formula; functional; remark; decadic logarithm of the forward rate coefficient in s⁻¹ at 200 °C; decadic logarithm of the forward rate coefficient in s⁻¹ at 300 °C; decadic logarithm of the forward rate coefficient in s⁻¹ at 400 °C; log10(k_rev/s⁻¹) at 300 °C, per site at unit coverages
the reaction CH3C(O)CHC(CH2)O* → CH2C(O)CHC(CH2)O* + H* on Ru(0001); harmonic transition-state theory on r2SCAN+rVV10//rev-vdW-DF2; the same calculation in rev-vdW-DF2 missed its lab check on barriers; 11.8; 12.0; 12.1; 6.1
surface reaction CHCH(C)O_ads → CHCHO_ads + C_ads over Mo(111); harmonic transition-state theory on rev-vdW-DF2; this method missed its lab check on barriers; 3.2; 5.0; 6.3; 5.7